Calculated properties

[LAK with a full core hole on r²SCAN geometries] low-density non-crystalline InGaZnO₄ (mass density 5.53 g/cm³), O atom (neighbours In at 2.07 Å (which has 6 O), In at 2.10 Å (5 O), In at 2.12 Å (5 O); 2.43 Å from the defect) at an O vacancy (charge +2; the missing O was bonded to 2 In, 1 Ga and 1 Zn; nearest metals Zn at 2.2 Å, In at 2.5 Å, In at 2.6 Å, Ga at 3.0 Å and Ga at 3.3 Å), 1 eV broadening, energy scale calibrated to ZnO's measured peak (remark: such values missed their lab check; a learned potential made the glass; includes a lasting rearrangement of the glass): E_onset (O K-edge, σ = 0.25 Mb) = 530.72 eV, intensity-weighted mean energy of the O K-edge absorption (528–548 eV) = 538.18 eV, O K-edge NEXAFS peak position (1st of 2) = 533.0 eV, energy of the 2nd of 2 maxima in the oxygen K-edge X-ray absorption spectrum = 538.7 eV
[r²SCAN with half a core hole] amorphous 1:3:6 indium-gallium-zinc oxide, O atom (neighbours Ga at 1.84 Å (which has 4 O), Zn at 2.00 Å (4 O), Zn at 2.03 Å (4 O), Zn at 2.04 Å (5 O)), defect-free, quenched sample 1, 1 eV broadening, energy scale calibrated to ZnO's measured peak (remark: such values missed their lab check; a learned potential made the glass): E_onset (O K-edge, σ = 0.25 Mb) = 532.61 eV, intensity-weighted mean energy of the O K-edge absorption (528–548 eV) = 539.11 eV, O K-edge NEXAFS peak position (1st of 2) = 537.2 eV, energy of the 2nd of 2 maxima in the oxygen K-edge X-ray absorption spectrum = 538.9 eV